Simulation summary

crystal	case	functional	remark	peak cross-section of the O K-edge absorption (1st of 4 peaks) [Mb]	peak cross-section of the O K-edge absorption (2nd of 4 peaks) [Mb]	peak cross-section of the O K-edge absorption (3rd of 4 peaks) [Mb]	peak cross-section of the O K-edge absorption (4th of 4 peaks) [Mb]
a-In–Ga–Zn–O with cation ratio In:Ga:Zn = 1:4:1	O atom (neighbours Ga at 1.85 Å (which has 4 O), In at 2.06 Å (4 O), Zn at 2.06 Å (4 O); 3.37 Å from the defect) at an O vacancy (charge +2; the missing O was bonded to 1 In, 1 Ga and 1 Zn; nearest metals Ga at 2.0 Å, Zn at 2.3 Å, In at 2.8 Å, Ga at 3.1 Å and Zn at 3.1 Å), 1 eV broadening, energies calibrated against the measured ZnO peak	r²SCAN with a full core hole	not checked against measurements; a learned potential made the glass; includes a lasting rearrangement of the glass	1.10	0.76	0.64	0.50